Simulation summary

At the RPBE level, cubic calcium oxide (Fm-3m, no. 225) (tensile axis ∥ [110], all other σij = 0) shows a tensile Cauchy stress σ at a strain of 1% of 1.63 GPa, a tensile Cauchy stress σ at a strain of 2.5% of 3.92 GPa, a tensile Cauchy stress σ at a strain of 5% of 7.31 GPa, a tensile Cauchy stress σ at a strain of 7.5% of 10.2 GPa, a tensile Cauchy stress σ at a strain of 10% of 12.6 GPa and a tensile Cauchy stress σ at a strain of 12.5% of 14.5 GPa.

According to RPBE, WC (P-6m2) (WC-type structure, under a constant hydrostatic pressure of 4 GPa, in tension along [0001], other stresses relaxed, stress and strain counted from the hydrostatic state) has a tensile Cauchy stress σ at a strain of 1% of 8.59 GPa, a tensile Cauchy stress σ at a strain of 2.5% of 20.7 GPa, a tensile Cauchy stress σ at a strain of 5% of 38.8 GPa, a tensile Cauchy stress σ at a strain of 7.5% of 54.1 GPa, a tensile Cauchy stress σ at a strain of 10% of 67.3 GPa and a tensile Cauchy stress σ at a strain of 12.5% of 78.5 GPa.